Computed values

Calculations on a nearest-neighbor F_i–Ge_Si pair in Si (μ_tot(q = 0) = 1 μB, μ_tot(q = -1) = 0 μB, q = 0 in a metastable atomic configuration) with HSE06 (remark: one charge is never the lowest (negative U); the pair isn't bound at some charges; such barriers missed their lab check, and real ones can be far lower) yield a classical capture barrier from the configuration-coordinate curves (electron capture at charge 0) of 1.35 eV. With HISS, we obtain for a nearest-neighbor V_O–S_O pair in monoclinic HfO2 (P21/c) (first O site 3-coordinate by Hf, mean 2.08 Å, second O site 3-coordinate by Hf, mean 2.08 Å, spin-only moments 0 μB (charge 0) and 1 μB (charge -1), charge 0 in a higher-lying local minimum) (remark: one charge is never the lowest (negative U); such barriers missed their lab check, and real ones can be far lower) a classical capture barrier from the configuration-coordinate curves (electron capture at charge 0) of 0.04 eV and a Marcus capture barrier (electron capture at charge 0) of 0.04 eV. Calculations on Sb on La's site in hexagonal La2O3 (P-3m1) (net spin 0 μB at charge +2 and 1 μB at charge +1, in a metastable form at charge +2) with r2SCAN (remark: one charge is never the lowest (negative U); the host also self-traps holes; such barriers missed their lab check, and real ones can be far lower) yield a classical capture barrier from the configuration-coordinate curves (hole capture at charge +1) of 0.00 eV and a Marcus capture barrier (hole capture at charge +1) of 0.01 eV. Calculations on Os_Ti in rutile (TiO2) (net magnetization 2 μB (q = +2), 3 μB (q = +1)) with HISS (remark: the carrier changes its orbital on the way; depends on the cell's size; the host also self-traps holes; from an extrapolated curve; such barriers missed their lab check, and real ones can be far lower) yield a classical capture barrier from the configuration-coordinate curves (hole capture at charge +1) of 0.07 eV. With DD-r2SCAN, we obtain for a nearest-neighbor V_Ga–Be_Ga pair in GaAs (μ_tot(q = -1) = 3 μB, μ_tot(q = -2) = 2 μB, q = -1 in a metastable atomic configuration) (remark: the spin is unsure; the pair isn't bound at some charges; from an extrapolated curve; such barriers missed their lab check, and real ones can be far lower) a classical capture barrier from the configuration-coordinate curves (electron capture at charge -1) of 0.54 eV, a Marcus capture barrier (electron capture at charge -1) of 0.87 eV, a classical capture barrier from the configuration-coordinate curves (hole capture at charge -2) of 0.12 eV and a Marcus capture barrier (hole capture at charge -2) of 0.06 eV. Calculations on a nearest-neighbor H_i–Al_Zr pair in HfZrO4 (Pc) (net magnetization 1 μB (q = +1), 0 μB (q = 0)) with HISS (remark: the same atoms are lower as another defect; the host also self-traps holes; from an extrapolated curve; such barriers missed their lab check, and real ones can be far lower) yield a classical capture barrier from the configuration-coordinate curves (hole capture at charge 0) of 0.04 eV and a Marcus capture barrier (hole capture at charge 0) of 0.04 eV. Calculations on a nearest-neighbor C_Si–B_Si pair in β-Si3N4 (P63/m) (μ_tot(q = 0) = 1 μB, μ_tot(q = -1) = 0 μB, q = -1 in a metastable atomic configuration) with DD-r2SCAN (remark: the pair isn't bound at some charges; from an extrapolated curve; such barriers missed their lab check, and real ones can be far lower) yield a classical capture barrier from the configuration-coordinate curves (hole capture at charge -1) of 0.59 eV. Calculations on Se_O in cubic In2O3 (net magnetization 0 μB (q = +4), 1 μB (q = +3)) with HSE06 (remark: it has rearranged away from the named sites; one charge is never the lowest (negative U); from an extrapolated curve; such barriers missed their lab check, and real ones can be far lower) yield a classical capture barrier from the configuration-coordinate curves (electron capture at charge +4) of 0.24 eV and a Marcus capture barrier (electron capture at charge +4) of 0.22 eV. Calculations on a nearest-neighbor Zr_Si–S_O pair in quartz (SiO2) (P3221) (net magnetization 1 μB (q = -1), 0 μB (q = -2)) with r2SCAN (remark: it has rearranged away from the named sites; one vibration describes it poorly; such barriers missed their lab check, and real ones can be far lower) yield a classical capture barrier from the configuration-coordinate curves (electron capture at charge -1) of 0.58 eV. With r2SCAN, we obtain for Os_Sn in rutile SnO2 (net magnetization 1 μB (q = +3), 0 μB (q = +2)) (remark: one charge would lose its carrier to a band; the carrier changes its orbital on the way; such barriers missed their lab check, and real ones can be far lower) a classical capture barrier from the configuration-coordinate curves (electron capture at charge +3) of 0.87 eV, a Marcus capture barrier (electron capture at charge +3) of 1.00 eV, a classical capture barrier from the configuration-coordinate curves (hole capture at charge +2) of 0.42 eV and a Marcus capture barrier (hole capture at charge +2) of 0.42 eV. Calculations on Pd_Zr in baddeleyite (ZrO2) (net magnetization 0 μB (q = -2), 1 μB (q = -3)) with r2SCAN (remark: such barriers missed their lab check, and real ones can be far lower) yield a classical capture barrier from the configuration-coordinate curves (electron capture at charge -2) of 0.04 eV and a Marcus capture barrier (electron capture at charge -2) of 0.04 eV.